DFT results

We ran r²SCAN on the W interstitial (W(i)) in monoclinic HfO2 (overall spin moment 0 μB when the defect charge is +2, 1 μB when it is +1) (remark: such energies were too low in their lab check) and found that its vertical emission energy if radiative (electron capture at charge +2) is 0.22 eV and its vertical photoionization energy (electron release from charge +1) is 2.73 eV.
When Nb replacing Al (Nb(Al)) in α-Al2O3 (overall spin moment 1 μB when the defect charge is +1, 2 μB when it is 0) is calculated with HSE (remark: such energies were too low in their lab check), the vertical emission energy if radiative (electron capture at charge +1) is 2.19 eV, the vertical photoionization energy (electron release from charge 0) is 4.54 eV, the vertical emission energy if radiative (hole capture at charge 0) is 3.57 eV and the vertical photoionization energy (hole release from charge +1) is 5.93 eV.
We ran r²SCAN on Fe replacing Zn (Fe(Zn)) in ZnTe (overall spin moment 4 μB when the defect charge is 0, 3 μB when it is -1) (remark: such energies were too low in their lab check) and found that its vertical emission energy if radiative (electron capture at charge 0) is 0.37 eV, its vertical photoionization energy (electron release from charge -1) is 0.62 eV, its vertical emission energy if radiative (hole capture at charge -1) is 1.18 eV and its vertical photoionization energy (hole release from charge 0) is 1.43 eV.
We ran DD-r²SCAN on Re on Sn's site in rutile SnO2 (P42/mnm) (net spin 0 μB at charge +3 and 1 μB at charge +2) (remark: such values missed their lab check) and found that its vertical emission energy if radiative (electron capture at charge +3) is 2.20 eV and its vertical photoionization energy (hole release from charge +3) is 1.79 eV.
When a complex of Mg replacing Zn and the F interstitial (Mg(Zn)–F(i)) in InGaZnO4 (No. 10) (ordered cation arrangement, net magnetization 2 μB (q = +1), 1 μB (q = 0), local-minimum rather than ground-state structure for q = 0) is calculated with HISS (remark: the same atoms are lower as another defect; the spin is unsure; such values missed their lab check), the vertical emission energy if radiative (electron capture at charge +1) is 1.68 eV and the vertical photoionization energy (hole release from charge +1) is 2.36 eV.
When a complex of B replacing Si and a Si-on-N antisite defect (B(Si)–Si(N)) in β-Si3N4 (at the N site with 3 Si neighbors (average distance 1.73 Å), spin moment 0 μB in the +2 charge state and 1 μB in the +1 charge state) is calculated with r²SCAN (remark: such energies were too low in their lab check), the vertical emission energy if radiative (electron capture at charge +2) is 2.61 eV and the vertical photoionization energy (hole release from charge +2) is 2.38 eV.
We ran HSE on a complex of Be replacing Ga and a Ga-site vacancy (Be(Ga)–V(Ga)) in GaN (overall spin moment 2 μB when the defect charge is 0, 3 μB when it is -1) (remark: the same atoms are lower as another defect; may be a broken-symmetry spin state; the spin is unsure; such energies were too low in their lab check) and found that its vertical emission energy if radiative (electron capture at charge 0) is 1.74 eV, its vertical photoionization energy (electron release from charge -1) is 2.73 eV, its vertical emission energy if radiative (hole capture at charge -1) is 0.49 eV and its vertical photoionization energy (hole release from charge 0) is 1.48 eV.
We ran HSE on Sc replacing Ce (Sc(Ce)) in fluorite CeO2 (overall spin moment 2 μB when the defect charge is +1, 1 μB when it is 0) (remark: the same atoms are lower as another defect; such energies were too low in their lab check) and found that its vertical emission energy if radiative (electron capture at charge +1) is 1.48 eV and its vertical photoionization energy (hole release from charge +1) is 2.15 eV.
When Ta on Hf's site in HfZrO4 (Pc) (net spin 0 μB at charge +1 and 1 μB at charge 0) is calculated with DD-r²SCAN (remark: the host also self-traps holes; such values missed their lab check), the vertical emission energy if radiative (hole capture at charge 0) is 4.01 eV and the vertical photoionization energy (hole release from charge +1) is 5.89 eV.
When C on Ge's site next to N on Ge's site in diamond-cubic Ge (Fd-3m) (net spin 1 μB at charge -2 and 0 μB at charge -3) is calculated with HSE (remark: it has rearranged away from the named sites; one charge is never the lowest (negative U); depends on the cell's size; such energies were too low in their lab check), the vertical emission energy if radiative (electron capture at charge -2) is 0.06 eV, the vertical photoionization energy (electron release from charge -3) is 0.26 eV, the vertical emission energy if radiative (hole capture at charge -3) is 0.53 eV and the vertical photoionization energy (hole release from charge -2) is 0.74 eV.
When Zr on Si's site next to a vacancy of Si in α-quartz SiO2 (P3221) (net spin 0 μB at charge 0 and 1 μB at charge -1) is calculated with HSE (remark: a lower electronic state was found; such energies were too low in their lab check), the vertical emission energy if radiative (electron capture at charge 0) is 0.29 eV, the vertical photoionization energy (electron release from charge -1) is 7.80 eV and the vertical photoionization energy (hole release from charge 0) is 7.53 eV.
When a complex of S replacing C and a Si-site vacancy (S(C)–V(Si)) in 4H-SiC (at the h site of Si and the k site of C, spin moment 1 μB in charge state +1 and 2 μB in charge state 0) is calculated with HSE (remark: the spin is unsure; may be a broken-symmetry spin state; such energies were too low in their lab check), the vertical emission energy if radiative (electron capture at charge +1) is 1.52 eV, the vertical photoionization energy (electron release from charge 0) is 2.18 eV, the vertical emission energy if radiative (hole capture at charge 0) is 0.96 eV and the vertical photoionization energy (hole release from charge +1) is 1.62 eV.